Computed values

At the DFT-PBEsol level, ordered Ga0.25Al0.75Sb (Pm, #6) shows a Debye temperature ΘD from the average sound velocity of 270.7 K.
At the SevenNet-0 (machine-learned potential) level, BaSrZrTiO6 (Pmm2, #25) shows a Debye temperature ΘD from the average sound velocity of 494.8 K.
At the SevenNet-0+D3(BJ) (machine-learned potential) level, Sc2GaAlO6 (R3, #146) shows a Debye temperature ΘD from the average sound velocity of 650.7 K.
At the DFT-PBEsol level, InAlO3 (R-3c, #167) shows a Debye temperature ΘD from the average sound velocity of 539.0 K.
According to DFT-PBE, ordered Mg0.6Zn0.4O (C2/m, #12) has a Debye temperature ΘD from the average sound velocity of 667.3 K.
According to DFT-PBE, Na2BrF (P4/mmm) has a Debye temperature ΘD from the average sound velocity of 274.5 K.
According to PET-MAD-S 1.6 (machine-learned potential), InGa2Sb3 (Imm2, #44) has a Debye temperature ΘD from the average sound velocity of 226.4 K.
According to Stillinger-Weber (force field), CdZn5Te3Se3 (Cm, #8) has a Debye temperature ΘD from the average sound velocity of 256.2 K.
According to PET-OMAD-S (machine-learned potential), CsTlPb2Br6 (Pmn21, #31) has a Debye temperature ΘD from the average sound velocity of 111.0 K.
According to DFT-PBE, Cd4SSeTe2 (Pmm2, #25) has a Debye temperature ΘD from the average sound velocity of 173.4 K.
At the revPBE level, CsRbAgInCl6 (F-43m, #216) shows a Debye temperature ΘD from the average sound velocity of 161.9 K.
According to DFT (LDA), In2GaAlSb4 (Pmm2, #25) has a Debye temperature ΘD from the average sound velocity of 230.0 K.
At the DFT-r2SCAN level, Sc4Al3Ru (Im-3m) shows a Debye temperature ΘD from the average sound velocity of 490.1 K.
At the DFT-r2SCAN level, ZnAlInSe4 (I-4, #82) shows a Debye temperature ΘD from the average sound velocity of 243.1 K.
At the DFT-PBEsol level, NiCdSn2 (P-3m1) shows a Debye temperature ΘD from the average sound velocity of 256.3 K.
At the PET-OMat-S (machine-learned potential) level, Cd4Te3S (Pm-3m) shows a Debye temperature ΘD from the average sound velocity of 206.4 K.
According to DFT-PBEsol, In4P2AsSb (Pmm2, #25) (remark: doubtful) has a Debye temperature ΘD from the average sound velocity of 244.9 K.
According to PET-MAD-S 1.6 (machine-learned potential), CsRbNa2Be2F8 (P3) has a Debye temperature ΘD from the average sound velocity of 234.3 K.
According to DFT-PBE, Zr2SnSiO8 (I-4m2, #119) has a Debye temperature ΘD from the average sound velocity of 509.4 K.
At the rigid-ion Morse (force field) level, SnGe2O6 (C2, #5) shows a Debye temperature ΘD from the average sound velocity of 233.4 K.
According to SevenNet-l3i5 (machine-learned potential), Sn2Ge3Se2S3 (Cm, #8) has a Debye temperature ΘD from the average sound velocity of 159.7 K.
At the PBE+D3(BJ) level, ordered CdTe0.75Se0.25 (P-43m, #215) shows a Debye temperature ΘD from the average sound velocity of 152.3 K.
At the DFT (LDA) level, Cd4S3O (Pm-3m) shows a Debye temperature ΘD from the average sound velocity of 317.8 K.
According to PET-MAD-S 1.6 (machine-learned potential), ordered Ba0.5Sr0.5 (Pm-3m, #221) has a Debye temperature ΘD from the average sound velocity of 88.58 K.
At the PET-OMat-S (machine-learned potential) level, Ge2SnN4 (R3m, #160) shows a Debye temperature ΘD from the average sound velocity of 623.4 K.
At the PET-OMat-S+D3(BJ) (machine-learned potential) level, In2GaAlS6 (R3, #146) shows a Debye temperature ΘD from the average sound velocity of 310.4 K.
According to DFT-r2SCAN, ordered Zn0.25Cd0.75O (P-43m, #215) has a Debye temperature ΘD from the average sound velocity of 242.7 K.
According to rigid-ion Morse (force field), MgZnSnGeO6 (R3) has a Debye temperature ΘD from the average sound velocity of 534.6 K.
According to DFT-PBEsol, RuNiSi2 (P4/mmm, #123) has a Debye temperature ΘD from the average sound velocity of 479.6 K.
At the DFT-PBE level, NaAgTiWO6 (R3, #146) shows a Debye temperature ΘD from the average sound velocity of 313.0 K.
At the PBEsol+D3(BJ) level, InGaN2 (P-4m2) shows a Debye temperature ΘD from the average sound velocity of 460.2 K.
At the SevenNet-0 (machine-learned potential) level, Ti2N2S (Cmc21) shows a Debye temperature ΘD from the average sound velocity of 282.7 K.